When the (15-1) face of Cl6CoIr [C2/c] (NSP calculation) is calculated with r²SCAN+rVV10, the surface energy is 0.87 J/m2. When CdMgSe4Si [I-4] is calculated with DD-RSH-CAM with spin-orbit coupling, the computed excess of the least direct gap over the band gap by DD-RSH-CAM is 0.02 eV. When BaS3Sb [P21/c] is calculated with DFT-HSE06, the computed band gap is 0.53 eV. When AgLuTe2 [R-3m] is calculated with r²SCAN+rVV10, the formation energy is -0.94 eV/atom.